Calculated properties

| crystal | symmetry | system | theory | remark | result |
|---|---|---|---|---|---|
| monoclinic TiMo2WGe8 | Pm | - | DFT-r2SCAN | doubtful: it includes the strain energy of another functional's geometry | ΔEf -0.11 eV per atom |
| InS | P63/mmc | sheet, 1 layer | PBE+D3(BJ) | - | mean NN distance 2.538 angstrom; distance between the outermost atomic planes 5.198 angstrom; lattice parameter a 3.875 angstrom |
| monoclinic Ni4GeSi3 | Pm | As_{Si} defect (site 1 of 3), site fraction 1/12 | DFT (LDA) | doubtful: it includes the strain energy of another functional's geometry | ΔE_sub 0.79 eV |
| rhombohedral SnGe3 | R3m | In_{Ge} defect (next to 1 Ge and 3 Sn), site fraction 1/21 | DFT-PBE | - | electronic density of states near the Fermi level (within about 0.4 eV) 0.166 states/eV per atom |
| hexagonal HfWN2 | P-6m2 | (11-20)-oriented surface, 7.4 Å thick layer | DFT-PBE | - | mean NN distance 2.123 angstrom; distance between the top and bottom atomic planes of the slab 6.056 angstrom; minimum interatomic distance 2.008 angstrom |
| monoclinic Mg3Zn4O7 | Cm | - | SevenNet-l3i5 (machine-learned potential) | - | VRH shear modulus G 41.76 GPa; VRH Young's modulus 112.6 GPa; VRH Poisson's ratio 0.348 |
| trigonal MoWS3Se | P3m1 | V_{Mo}× defect (next to 6 S), 36-atom supercell | r2SCAN+rVV10 | doubtful: the moment doesn't fit the electron count, so bands are partly filled on this k-mesh | total magnetization of the cell 1.36 μ_B; largest atomic spin magnetic moment 0.153 μ_B |
| R8 silicon | - | Ge_{Si} defect (site 2 of 2), site fraction 1/32 | revPBE | doubtful: it includes the strain energy of another functional's geometry | ΔE_sub 0.25 eV |